gallium phosphide (GaP), Au_Ga, energetically preferred configuration in each charge state by DD-r²SCAN (remark: not checked against measurements) → relaxation volume (charge state -1, electron reservoir at the VBM) 2.5 Å^3, ΔV_rel (q = -1, E_F = E_C) 5.3 Å^3, lower bound over defect orientations of the formation energy change per unit tensile biaxial strain in the (001) plane, charge -1, Fermi level at VBM -91 meV/%, maximum dE_f/dε over defect orientations for biaxial tensile strain in the (001) plane, q = -1, E_F at the VBM 22 meV/%, lowest slope of formation energy vs. tensile strain among defect orientations, uniaxial stress along [110], charge -1, Fermi level at the valence band maximum -45 meV/%, max. dE_f/dε over orientations (uniaxial stress ∥ [110], tensile ε > 0, q = -1, E_F = E_VBM) 11 meV/%
Si, Ga_Si-Sb_Si pair, energetically preferred configuration in each charge state by DFT-r2SCAN → V_rel (q = 0) 14.2 Å^3, formation energy sensitivity to equibiaxial tensile strain in the (001) plane for the defect with charge 0, ∂E_form/∂ε -109 meV/%, rate of change of the formation energy with uniaxial-stress tensile strain along [110], q = 0, lowest value over orientations -53 meV/%, dE_f/dε for uniaxial stress ∥ [110] (ε > 0 in tension, q = 0, max. over orientations) -49 meV/%
bixbyite In₂O₃ (Ia3̄), N_O-Zn_In pair, energetically preferred configuration in each charge state by DFT-HSE06 (remark: not checked against measurements) → relaxation volume (charge state +3, electron reservoir at the VBM) 11.3 Å^3, ΔV_rel (q = +3, E_F = E_C) 29.1 Å^3
hafnon (HfSiO₄), N_O-v_O pair, energetically preferred configuration in each charge state by DFT-HSE06 (remark: not checked against measurements) → relaxation volume (charge state +2, electron reservoir at the VBM) 4.6 Å^3, ΔV_rel (q = +2, E_F = E_C) 12.5 Å^3
baddeleyite-type HfO₂, F_O-La_Hf pair, energetically preferred configuration in each charge state by DFT-HSE06 (remark: not checked against measurements) → relaxation volume (charge state +1, electron reservoir at the VBM) 13.9 Å^3, ΔV_rel (q = +1, E_F = E_C) 13.9 Å^3
4H-SiC, S_C-Oᵢ pair, energetically preferred configuration in each charge state by DFT-HSE06 (remark: not checked against measurements) → V_rel (q = 0) 17.7 Å^3, formation energy sensitivity to equibiaxial tensile strain in the (001) plane for the defect with charge 0, ∂E_form/∂ε -473 meV/%, rate of change of the formation energy with uniaxial-stress tensile strain along [100], q = 0, lowest value over orientations -201 meV/%, dE_f/dε for uniaxial stress ∥ [100] (ε > 0 in tension, q = 0, max. over orientations) -160 meV/%
rock-salt ZrN, S_Zr by DFT-PBEsol (remark: not checked against measurements) → trace of the relaxation volume tensor 5.6 Å^3, minimum dE_f/dε over defect orientations for biaxial tensile strain in the (001) plane -157 meV/%, maximum dE_f/dε over defect orientations for biaxial tensile strain in the (001) plane -139 meV/%, strain derivative of the defect formation energy for uniaxial stress along [100] (tensile strain positive), minimum over defect orientations -73 meV/%, strain sensitivity of the defect formation energy under [100] uniaxial tensile stress, signed maximum over orientations -58 meV/%
O4 Si1 Zr1 (I4₁/amd), Wᵢ, at the global minimum of its migration energy profile by DFT-PBEsol (remark: not checked against measurements) → relaxation volume (charge state +2, electron reservoir at the VBM) 12.9 Å^3, ΔV_rel (q = +2, E_F = E_C) 21.2 Å^3
alpha-quartz GeO₂, Al_Ge-Al_Ge pair, energetically preferred configuration in each charge state by DFT-HSE06 (remark: the pair may not be bound; not checked against measurements) → relaxation volume (charge state -2, electron reservoir at the VBM) 6.6 Å^3, ΔV_rel (q = -2, E_F = E_C) -11.4 Å^3, gradient of formation energy against tensile biaxial strain, (001) plane, charge -2, p-type limit (E_F at VBM) -47 meV/%, lowest slope of formation energy vs. tensile strain among defect orientations, uniaxial stress along [100], charge -2, Fermi level at the valence band maximum -22 meV/%, max. dE_f/dε over orientations (uniaxial stress ∥ [100], tensile ε > 0, q = -2, E_F = E_VBM) -14 meV/%
ordered Hf₀.₅Zr₀.₅O₂ (Pc), Ta_Hf-v_O pair, ordered alloy, lowest-energy configuration for each charge state by DFT-HSE06 (remark: not checked against measurements) → relaxation volume (charge state +1, electron reservoir at the VBM) -5.3 Å^3, ΔV_rel (q = +1, E_F = E_C) -3.5 Å^3, gradient of formation energy against tensile biaxial strain, (001) plane, charge +1, p-type limit (E_F at VBM) 59 meV/%, strain coefficient of the formation energy for uniaxial stress along [100], tension positive, charge state q = +1, E_F = VBM -5 meV/%
wurtzite GaN (P63mc), Al on Ga's site next to interstitial N, in its lowest form at each charge by DFT-r2SCAN (remark: not checked against measurements) → relaxation volume (charge state +1, electron reservoir at the VBM) 11.1 Å^3, ΔV_rel (q = +1, E_F = E_C) 16.8 Å^3, gradient of formation energy against tensile biaxial strain, (001) plane, charge +1, p-type limit (E_F at VBM) -243 meV/%, lowest slope of formation energy vs. tensile strain among defect orientations, uniaxial stress along [100], charge +1, Fermi level at the valence band maximum -103 meV/%, max. dE_f/dε over orientations (uniaxial stress ∥ [100], tensile ε > 0, q = +1, E_F = E_VBM) -40 meV/%
monoclinic ZrO₂, C_O-Ti_Zr pair, energetically preferred configuration in each charge state by DD-r²SCAN (remark: not checked against measurements) → relaxation volume (charge state +2, electron reservoir at the VBM) -3.9 Å^3, ΔV_rel (q = +2, E_F = E_C) -3.3 Å^3, gradient of formation energy against tensile biaxial strain, (001) plane, charge +2, p-type limit (E_F at VBM) 80 meV/%, strain coefficient of the formation energy for uniaxial stress along [100], tension positive, charge state q = +2, E_F = VBM 19 meV/%
β-Si3N4 (P63/m), Hf on Si's site next to interstitial O, in its lowest form at each charge by DD-r²SCAN (remark: not checked against measurements) → V_rel (q = 0) 14.0 Å^3, formation energy sensitivity to equibiaxial tensile strain in the (001) plane for the defect with charge 0, ∂E_form/∂ε -284 meV/%, rate of change of the formation energy with uniaxial-stress tensile strain along [100], q = 0, lowest value over orientations -116 meV/%, dE_f/dε for uniaxial stress ∥ [100] (ε > 0 in tension, q = 0, max. over orientations) -42 meV/%
cuprite Cu₂O, Cl_O-v_Cu pair, energetically preferred configuration in each charge state by DFT-r2SCAN (remark: not checked against measurements) → V_rel (q = 0) -0.3 Å^3, formation energy sensitivity to equibiaxial tensile strain in the (001) plane for the defect with charge 0, ∂E_form/∂ε 1 meV/%, rate of change of the formation energy with uniaxial-stress tensile strain along [110], q = 0, lowest value over orientations -3 meV/%, dE_f/dε for uniaxial stress ∥ [110] (ε > 0 in tension, q = 0, max. over orientations) 3 meV/%
cubic Y₂O₃ (Ia3̄), Pdᵢ, at the global minimum of its migration energy profile by DFT-HSE06 (remark: a rival form or path lies close; not checked against measurements) → V_rel (q = 0) 17.1 Å^3
indium phosphide (InP), C_P-C_P pair, energetically preferred configuration in each charge state by DD-r²SCAN → relaxation volume (charge state +2, electron reservoir at the VBM) -4.7 Å^3, ΔV_rel (q = +2, E_F = E_C) 23.4 Å^3, gradient of formation energy against tensile biaxial strain, (001) plane, charge +2, p-type limit (E_F at VBM) 19 meV/%, lowest slope of formation energy vs. tensile strain among defect orientations, uniaxial stress along [110], charge +2, Fermi level at the valence band maximum -5 meV/%, max. dE_f/dε over orientations (uniaxial stress ∥ [110], tensile ε > 0, q = +2, E_F = E_VBM) 24 meV/%
beta-Ga₂O₃ (C2/m), C_O-Zn_Ga pair, energetically preferred configuration in each charge state by DFT-HSE06 (remark: not checked against measurements) → V_rel (q = 0) 8.1 Å^3
cubic BAs, As_B-As_B pair, energetically preferred configuration in each charge state by DFT-r2SCAN (remark: not checked against measurements) → relaxation volume (charge state +1, electron reservoir at the VBM) 34.6 Å^3, ΔV_rel (q = +1, E_F = E_C) 33.5 Å^3, lower bound over defect orientations of the formation energy change per unit tensile biaxial strain in the (001) plane, charge +1, Fermi level at VBM -523 meV/%, maximum dE_f/dε over defect orientations for biaxial tensile strain in the (001) plane, q = +1, E_F at the VBM -358 meV/%, lowest slope of formation energy vs. tensile strain among defect orientations, uniaxial stress along [110], charge +1, Fermi level at the valence band maximum -257 meV/%, max. dE_f/dε over orientations (uniaxial stress ∥ [110], tensile ε > 0, q = +1, E_F = E_VBM) -118 meV/%
alpha-Al₂O₃, Mg_Al-Cuᵢ pair, energetically preferred configuration in each charge state by DD-r²SCAN (remark: not checked against measurements) → V_rel (q = 0) 13.0 Å^3, formation energy sensitivity to equibiaxial tensile strain in the (001) plane for the defect with charge 0, ∂E_form/∂ε -235 meV/%, ∂E_form/∂ε for [100] uniaxial loading with free lateral relaxation, tensile strain positive, charge 0 -83 meV/%
magnesium oxide (MgO), Li_Mg-Sc_Mg pair, energetically preferred configuration in each charge state by HSEsol (remark: not checked against measurements) → V_rel (q = 0) 2.8 Å^3, lowest (most negative or least positive) strain derivative of the formation energy among defect orientations, (001) biaxial tension, q = 0 -45 meV/%, largest (most positive or least negative) strain derivative of the formation energy among defect orientations, (001) biaxial tension, q = 0 -37 meV/%, rate of change of the formation energy with uniaxial-stress tensile strain along [110], q = 0, lowest value over orientations -21 meV/%, dE_f/dε for uniaxial stress ∥ [110] (ε > 0 in tension, q = 0, max. over orientations) -15 meV/%
intermetallic Al₂La (Fd3̄m), Cᵢ-v_Al pair by DFT-r2SCAN (remark: probably only metastable against splitting into two defects) → relaxation volume in a 192-site supercell 1.2 Å^3, nearest defect atom–Al distance 1.97 angstrom, offset of the C atom from the centre of the vacant lattice site 1.77 angstrom, net atomic charge of the C defect atom from Bader analysis -2.35 e
rutile SnO2 (P42/mnm), interstitial Hf, in the lowest form on its migration path by DFT-PBEsol (remark: not checked against measurements) → relaxation volume (charge state +4, electron reservoir at the VBM) 16.5 Å^3, ΔV_rel (q = +4, E_F = E_C) 50.9 Å^3
zinc oxide (ZnO), Ag_Zn-Ga_Zn pair, energetically preferred configuration in each charge state by DFT-HSE06 (remark: not checked against measurements) → relaxation volume (charge state +1, electron reservoir at the VBM) 7.2 Å^3, ΔV_rel (q = +1, E_F = E_C) 9.8 Å^3, gradient of formation energy against tensile biaxial strain, (001) plane, charge +1, p-type limit (E_F at VBM) -138 meV/%, lowest slope of formation energy vs. tensile strain among defect orientations, uniaxial stress along [100], charge +1, Fermi level at the valence band maximum -64 meV/%, max. dE_f/dε over orientations (uniaxial stress ∥ [100], tensile ε > 0, q = +1, E_F = E_VBM) -22 meV/%
wurtzite BeO (P63mc), B on Be's site next to interstitial H, in its lowest form at each charge by DFT-r2SCAN (remark: not checked against measurements) → relaxation volume (charge state -2, electron reservoir at the VBM) 16.0 Å^3, ΔV_rel (q = -2, E_F = E_C) 0.1 Å^3, gradient of formation energy against tensile biaxial strain, (001) plane, charge -2, p-type limit (E_F at VBM) -540 meV/%, lowest slope of formation energy vs. tensile strain among defect orientations, uniaxial stress along [100], charge -2, Fermi level at the valence band maximum -257 meV/%, max. dE_f/dε over orientations (uniaxial stress ∥ [100], tensile ε > 0, q = -2, E_F = E_VBM) -146 meV/%